Computed values

r2SCAN on HSE06 geometries predicts that the V$_{Ga}$-N$_{As}$ complex in zinc blende gallium arsenide in F-43m, no. 216 (charge -1, spin 1, about Cs symmetry, nucleus: As with 4 Ga at 2.45 to 2.49 Å, 4.09 Å from the atom with the most spin, mean of 2 alike) (remark: the isotropic part lacks core polarization; in a test radical the isotropic part was over 25% off the all-electron value) has a Fermi contact hyperfine constant of ⁷⁵As of 16.6 MHz and a ⁷⁵As anisotropic hyperfine constant b (A∥ = a + 2b) of 8.11 MHz.